Simulation summary

hexagonal YbRhSn (space group P-62m) by r2SCAN => density of states at the Fermi level 0.97 per eV per atom
tetragonal Ti5Ta2Co2Zn (space group P4/mbm) by r2SCAN => density of states at the Fermi level 0.70 per eV per atom